First-principles data

crystal	case	method	remark	vacuum-level shift ΔE_vac from the unmodified surface, with the slab-interior potential as reference [eV]
initially bare a-InGaZnO₄ with 7.7 HF adsorbed per nm²	lateral cell area of 1.16 nm²	RPBE//r²SCAN+rVV10	a rebuilt layer, which a real surface needn't reach; one patch of a glass that a learned potential made	-0.31
4H-SiC(0001), with one OH on each top Si atom, after replacing 3.1 OH per nm² by Cl	0.98 nm² cell	r²SCAN+rVV10	on the hexagonally stacked one of this polytype's two terraces; the starting surface has a lower form; this method missed its lab check on level shifts	0.40
F-terminated α-cristobalite SiO₂(101) surface (4.9 F/nm²) after adsorption of 4.9 HF molecules per nm²	lateral cell area of 1.63 nm²	rev-vdW-DF2//r²SCAN+rVV10	a rebuilt layer, which a real surface needn't reach	-0.42
H-decorated MoS₂ single layer, 1.4 H adatoms per nm²	lateral cell area of 1.40 nm²	HSE06//r²SCAN+rVV10	-	-0.34
β-Si3N4(0001) with 6.0 NH2 and 6.0 NH per nm², after adsorbing 2.7 HF per nm²	1.50 nm² cell	HSE06//r²SCAN+rVV10	-	0.54
Si0.5Ge0.5(100), with OH on each dimer's Si and H on its Ge, on alternate sides of the row, after replacing 2.4 OH per nm² by F	lateral cell area of 1.23 nm²	r²SCAN+rVV10	one random arrangement of the alloy; this method missed its lab check on level shifts	0.70
initially bare (10-10)-oriented GaN after a surface uptake of 1.0 × 10¹⁴ HCl/cm²	lateral cell area of 0.99 nm²	HSE06//r²SCAN+rVV10	-	0.50
hydroxylated wurtzite ZnO(0001) with 5.6 bridging OH per nm², in which 3.7 OH per nm² have been swapped for Br	lateral cell area of 1.08 nm²	RPBE//r²SCAN+rVV10	the polar slab has an unscreened field	2.24
Si(110):H, one H on each top Si atom, after substituting Br for 4.8 H per nm²	lateral cell area of 1.25 nm²	RPBE//r²SCAN+rVV10	r2SCAN+rVV10 missed its lab check on level shifts	0.65
initially bare a-Al₂O₃ with 14.4 HF adsorbed per nm²	lateral cell area of 1.11 nm²	RPBE//r²SCAN+rVV10	a rebuilt layer, which a real surface needn't reach; one patch of a glass that a learned potential made; the slab may be too thin	-0.03
initially clean bixbyite Y₂O₃(111) after adsorption of 9.3 HF/nm²	lateral cell area of 1.94 nm²	HSE06//r²SCAN+rVV10	a rebuilt layer, which a real surface needn't reach	-0.28
initially unmodified, bare monoclinic HfO₂(-111) in which 6.9 O per square nanometre have each given way to 2 F	lateral cell area of 1.31 nm²	HSE06//r²SCAN+rVV10	-	2.81
reconstruction of the clean β-phase Ga₂O₃ (010) face, after HCl adsorption (7.3 molecules nm⁻²)	lateral cell area of 1.37 nm²	RPBE//r²SCAN+rVV10	a rebuilt layer, which a real surface needn't reach	0.22
hydroxylated bixbyite In₂O₃(111), with 3.4 bridging OH per nm², after replacing 3.4 OH per nm² by Cl	lateral cell area of 1.78 nm²	HSE06//r²SCAN+rVV10	-	1.77
otherwise bare anatase TiO₂(101) slab carrying 2.6 adsorbed HBr per nm²	lateral cell area of 1.16 nm²	HSE06//r²SCAN+rVV10	-	0.70
AlN(10-10), with one OH on each top Al and one H on each top N, after adsorbing 8.6 HF per nm²	lateral cell area of 0.93 nm²	HSE06//r²SCAN+rVV10	a rebuilt layer, which a real surface needn't reach; the starting surface has a lower form	-1.81
initially clean m-ZrO₂(-111) with an adsorbed HBr density of 5.3 × 10¹⁴ cm⁻²	lateral cell area of 1.33 nm²	HSE06//r²SCAN+rVV10	a rebuilt layer, which a real surface needn't reach	1.25
F/Ge(100), coverage 9.4 F nm⁻², adsorbed on the clean p(2×2) buckled-dimer reconstruction	lateral cell area of 1.28 nm²	RPBE//r²SCAN+rVV10	a rebuilt layer, which a real surface needn't reach; r2SCAN+rVV10 missed its lab check on level shifts	2.30
hydroxylated rutile SnO2(110), with 4.7 terminal OH and 4.7 bridging OH per nm², after adsorbing 3.1 HF per nm²	lateral cell area of 1.29 nm²	HSE06//r²SCAN+rVV10	sensitive to the slab's thickness	-0.06
initially bare diamond(100), with symmetric dimers (2×1), after adsorbing 15.8 O per nm²	1.01 nm² cell	r²SCAN+rVV10	a rebuilt layer, which a real surface needn't reach; r2SCAN+rVV10's magnetism here may be an artefact; this method missed its lab check on level shifts	2.98
initially bare (100)-oriented MgO after a surface uptake of 2.8 × 10¹⁴ HF/cm²	lateral cell area of 1.41 nm²	HSE06//r²SCAN+rVV10	a rebuilt layer, which a real surface needn't reach	0.69